DFT results

formula  case  functional  remark  result
B substituting for Si at the coincidence interface of tetragonal WSi2(110) with Ta-terminated WC-type TaN(0001)  substituting on the most compressed Si site, one solute atom per 0.71 nm², matched at 4:9 surface cells, rotated by 0.2°, TaN strained by 3.1% and 2.3%  r²SCAN  not checked against measurements; an idealized interface, with no sites tried inside the TaN  ΔE$_{seg}$ from a substitutional site in bulk WSi$_{2}$ (negative = attractive) -0.24 eV
monoclinic HfO$_{2}$  $\mathrm{O_{i}}$–$\mathrm{O_{i}}$, charge +1, spin 1/2, about C1 symmetry, nucleus: O with 1 O at 1.46 Å and 3 Hf at 2.17 to 2.29 Å, part of the defect, 4.71 Å from the atom with the most spin  r²SCAN on HSE06 geometries  -  electric quadrupole interaction constant eQV_zz/h of O-17 -17.7 MHz; Voronoi atomic spin population ρ 0.000 electrons
surface decomposition of CH$_{3}$OH* to CH$_{2}$OH* + H* on the Si termination of tetragonal-phase WSi$_{2}$(112)  -  harmonic transition-state theory on r²SCAN+rVV10//rev-vdW-DF2  the same calculation in rev-vdW-DF2 missed its lab check on barriers  decadic logarithm of the forward rate coefficient in s⁻¹ at 200 °C -3.1; decadic logarithm of the forward rate coefficient in s⁻¹ at 300 °C -0.3; decadic logarithm of the forward rate coefficient in s⁻¹ at 400 °C 1.7; log10(k$_{rev}$/s⁻¹) at 300 °C, per site at unit coverages -5.2; log10 of the probability of reaction per surface impingement from the gas at 300 °C -9.4
amorphous SiO$_{2}$ slab terminated with OH at an areal density of 4.1 nm⁻²  etch step (*O)2SiF2 + FNO(g) → (*O)SiF3 + *ONO (FNO breaking the Si-O back bond; once the site has reacted with 1 HF), Si center, neighbors before reaction F (1.57 Å), F (1.58 Å), O (1.60 Å) and O (1.61 Å), scission of the 1.61 Å bond, 1.45 nm² cell  r²SCAN+rVV10  one patch of a glass that a learned potential made; one site of one small amorphous model; the surface is metastable, as it has a lower form  computed E$_{g}$ of the thin slab before reaction, surface states included 6.33 eV; computed band gap of the thin slab with adsorbed products, including surface states 3.47 eV
added hydrogen atom in amorphous TiN  mean over cells, at the highest saddle of the easiest endless path  r²SCAN  a learned potential made the glass  distance from H to the nearest host atom 1.35 Å; coordination number of H 5
aqueous Si-O hydrolysis of low-k OSG (cluster model Si(CH$_{3}$)(OH)$_{2}$-OSi(OH)$_{3}$)  microsolvated by 3 additional waters, in pure water, associative channel  ωB97M-V/C-PCM//B3LYP-D4  this method missed its lab check  relative Gibbs energy of the pre-reactive complex (25 °C, separated reactants as zero) 3.6 kJ mol⁻¹; ΔG of the adduct intermediate with respect to the separate reactants at 25 °C 106.7 kJ mol⁻¹; Gibbs free energy change from the separated reactants to the product complex at 25 °C 22.7 kJ mol⁻¹
Gd–Si co-doped polar o-phase ZrO$_{2}$ (Pca2_1) with Gd on 6.25% and Si on 3.12% of cation sites, compensated by vacancies on 1.56% of O sites  zero stress, single Zr$_{29}$Gd$_{2}$SiO$_{63}$ SQS, homogeneous polarization switching via Pbcm, O ions crossing the cation planes  r²SCAN  not checked against measurements  switching barrier E$_{b}$ 134.5 meV per formula unit; energy offset of the reversed-polarization state from the starting state, without dopant migration 10.7 meV per formula unit; ½ΔP on switching, c-axis component 72.4 μC/cm2
pseudomorphic Co monolayer on Cu(111)  -  GGA-PBEsol  the added element's arrangement is assumed  d-band center ε$_{d}$ (top-layer Co, vs. E$_{F}$) -1.33 eV